Simulation summary

tetragonal MgAs₂ [I4₁22, no. 98], O-for-As substitution | DD-RSH-CAM | (+1/0) charge transition level above the VBM: 0.56 eV | (+1/0) charge transition level below the CBM: 1.03 eV | (0/-1) charge transition level above the VBM: 0.75 eV | (0/-1) charge transition level below the CBM: 0.84 eV
monoclinic C₄H₈N₂O₃ [P2₁/c, no. 14], neutral N vacancy, 4e (0.12, 0.59, 0.34), N-rich environment | r2SCAN+rVV10 | ΔE_f: 2.80 eV
orthorhombic cordierite Mg₂Al₄Si₅O₁₈, Mg vacancy | DD-RSH-CAM | (-1/-2) charge transition level above the VBM: 4.24 eV | (-1/-2) charge transition level below the CBM: 5.64 eV
c-In₂O₃, Ga-for-In substitution paired with a Mo-for-In substitution | DFT-HSE06 | pairing energy ((Ga_{In}–Mo_{In})[+3] from Ga_{In}[0] + Mo_{In}[+3], energy released on pairing): 0.21 eV | pairing energy ((Ga_{In}–Mo_{In})[+2] from Ga_{In}[0] + Mo_{In}[+2], energy released on pairing): 0.15 eV | pairing energy ((Ga_{In}–Mo_{In})[+1] from Ga_{In}[0] + Mo_{In}[+1], energy released on pairing): 0.01 eV
trigonal ZrTi₂Te₆ [P3̄1m, no. 162] | r2SCAN+rVV10 | layer strain upon isolation from the bulk: -0.3 % | repeat distance per layer in the bulk: 6.63 angstrom | d_min (interlayer, atom to atom): 3.81 angstrom
Pd4S0.5Se0.5 [P-421c], random alloy | DFT-r2SCAN | formation energy: -0.19 eV per atom
monoclinic HfO₂, Al-for-Hf substitution paired with a Zr-for-Hf substitution | DFT-HSE06 | pairing energy (Fermi level in the middle of the gap, energy released on pairing): 0.03 eV | pairing energy (Fermi level at the conduction band minimum, energy released on pairing): -0.07 eV | pairing energy (neutral defects, energy released on pairing): 0.01 eV
trigonal SrGeTeO₆ [P312, no. 149], neutral O vacancy, μ_O at the O-rich limit | DFT-r2SCAN | formation energy before geometry optimization: 4.24 eV | ΔM_net: 0.0 Bohr magnetons
hexagonal GaP, (101̄0) surface, GaP-terminated, with GaP beneath, from the bulk band edges | DFT-HSE06 | ionization potential: 5.61 eV; vs observed: GaP (F-43m): ionisation energy = 5.86 eV
tetragonal SrCu₉Sn₄ [I4/mcm, no. 140], (110) surface, terminated by a half layer of Sr, with Sn beneath | DFT-r2SCAN | WF: 3.39 eV
monoclinic YWN₃ [C2/c, no. 15], Y vacancy, atomic position 4e: 0, 0.71, 0.25 | DFT-HSE06 (remark: further charges may be stable) | (+3/+2) charge transition level above the VBM: 0.24 eV | (+3/+2) charge transition level below the CBM: 3.13 eV | (+2/+1) charge transition level above the VBM: 0.30 eV | (+2/+1) charge transition level below the CBM: 3.07 eV | (+1/-3) charge transition level above the VBM: 1.40 eV | (+1/-3) charge transition level below the CBM: 1.98 eV
tetragonal Ba₃TiS₅ [I4/mcm, no. 140], Ba vacancy, Wyckoff position 8h (0.16, 0.66, 0) | r2SCAN+rVV10 with HSE06 band edges (remark: further charges may be stable) | no-phonon line energy for electron trapping by the defect in charge state -1: 1.44 eV | relaxation energy for electron capture in charge state -1: 0.31 eV | avg. phonon energy (e⁻ capture at q = -1): 21 meV | lower limit of the Huang-Rhys parameter for electron capture at q = -1: 14.6 | classical activation energy for non-radiative electron capture by a centre of charge -1: 1.04 eV | emission peak energy for radiative electron capture in charge state -1: 1.13 eV